First-principles data

SrPd$_3$P (No. 12), neutral phosphorus self-interstitial ($\mathrm{P_{i}}$), supercell size: 30 atoms | HSE06 | average DOS within approximately ±0.4 eV of the Fermi level 0.255 states/eV per atom
Fe$_2$NiAs(100) slab (No. 139), 3.5 Å thick | HSE06 | theoretical E$_g$ 0.0 eV